Calculated properties

1. tetragonal Rh2CaBaSi2 (space group P4mm, No. 99): r2SCAN+rVV10 EFG V_zz (Ba) -10.2 ×10²¹ V/m², Ba quadrupolar asymmetry parameter η_Q 0.00, magnitude of the Ba quadrupole coupling constant 58.3 MHz, frequency of the uppermost Ba NQR line 29.2 MHz, EFG V_zz (Ca) -0.77 ×10²¹ V/m², Ca quadrupolar asymmetry parameter η_Q 0.00
2. monoclinic In2Ag2Se3S (space group C2, No. 5): r2SCAN+rVV10 and r2SCAN polaron effective mass m_p* (holes) 0.39 m_e
3. monoclinic HfCu2Te2Se (space group C2/m, No. 12), niobium on the hafnium site: HSE06 acceptor ionization energy (0/-1) 0.74 eV, (0/-1) CTL below the CBM 0.15 eV
4. orthorhombic LiZn(CO3)(OH) (space group Pmn2_1, No. 31), neutral zinc-site vacancy, zinc chemical potential at its upper limit: r2SCAN (remark: ends as Li on Zn's site, 4.8 Å from a vacancy of Li) E_form 6.41 eV
5. monoclinic Ag2NiSr8 (space group C2/m, No. 12): r2SCAN+rVV10 EFG V_zz (Ni) -1.44 ×10²¹ V/m², Ni quadrupolar asymmetry parameter η_Q 0.23, magnitude of the Ni quadrupole coupling constant 5.65 MHz, frequency of the uppermost Ni NQR line 2.85 MHz, EFG V_zz (Ag) 4.14 ×10²¹ V/m², Ag quadrupolar asymmetry parameter η_Q 0.40
6. hexagonal RhMnAs (space group P-62m, No. 189): r2SCAN + spin-orbit coupling orbital magnetic moment of manganese with spins along c 0.016 μB, Mn orbital magnetic moment (spin quantization axis along a) 0.015 μB
7. orthorhombic NbBa5N4F2 (space group Amm2, No. 38): r2SCAN minimum niobium–nitrogen bond distance d_min 1.96 angstrom, minimum barium–nitrogen bond distance d_min 2.60 angstrom, minimum barium–fluorine bond distance d_min 2.74 angstrom
8. beta-FeSe (space group P4/nmm, No. 129): HSE06+D3 (remark: D3 may have made this false; it relaxed far from the starting structure) formation energy from the elements -0.65 eV/atom; vs observed: formation enthalpy -75.3 kJ/mol, or -0.39 eV/atom (298 K)
9. tetragonal AlGaPd2Co2Mn2 (space group P-4m2, No. 115): r2SCAN + spin-orbit coupling magnetocrystalline anisotropy energy per unit volume 0.028 MJ/m³, magneto-crystalline anisotropy energy E_MCA 0.0047 meV per magnetic atom
10. orthorhombic OsCl4 (space group Cmmm, No. 65): r2SCAN + spin-orbit coupling orbital magnetic moment of osmium with spins along c 0.131 μB, Os orbital moment for magnetization along the b axis 0.084 μB
11. tetragonal GaIn2Hf (space group I4/mmm, No. 139): r2SCAN hull distance 50 meV atom⁻¹
12. TcOs (space group P-6m2): r2SCAN magnitude of the Os quadrupole coupling constant 105 MHz, frequency of the uppermost Os NQR line 52.3 MHz